Calculations on Sn substituting for one Mo atom at a depth of 3.0 Å in Mo(100) with rev-vdW-DF2 yield a Sn height above the topmost atoms of the clean surface of -3.04 angstrom, a displacement Δr of Sn from its nominal lattice site of 0.01 angstrom, a nearest-neighbor Sn–Mo distance of 2.78 angstrom, an AIM atomic charge q_Sn of -0.09 e and a largest atomic displacement in the host lattice of 0.13 angstrom.
With rev-vdW-DF2, we obtain for the (100) face of rhodium with one tin atom incorporated substitutionally in its first atomic layer a Sn height above the topmost atoms of the clean surface of 0.41 angstrom, a displacement Δr of Sn from its nominal lattice site of 0.41 angstrom, a nearest-neighbor Sn–Rh distance of 2.77 angstrom, an AIM atomic charge q_Sn of 0.58 e and a largest atomic displacement in the host lattice of 0.05 angstrom.
Calculations on Sn substituting for one Si atom at a depth of 4.9 Å in Ni/Si-terminated NiSi(111) (axes b < a < c) with rev-vdW-DF2 yield a Sn height above the topmost atoms of the clean surface of -4.81 angstrom, a displacement Δr of Sn from its nominal lattice site of 0.14 angstrom, a nearest-neighbor Sn–Ni distance of 2.47 angstrom, a nearest-neighbor Sn–Si distance of 2.79 angstrom, an AIM atomic charge q_Sn of 0.55 e and a largest atomic displacement in the host lattice of 0.30 angstrom.